First-principles data

We ran r2SCAN on oxygen-vacancy–hydrogen complex near the interface of an amorphous La2O3 film on amorphous SiO2 (0.5 Å from interface 1 on the amorphous La2O3 side) (remark: one site in one model; a metastable level in HSE06; the glass itself may hold the carrier; includes a wider rearrangement of the stack; the same calculation in HSE06 missed its lab check) and found that its trap energy E_T − E_V for the +1/0 transition, with respect to the a-La2O3 valence band is 3.52 eV.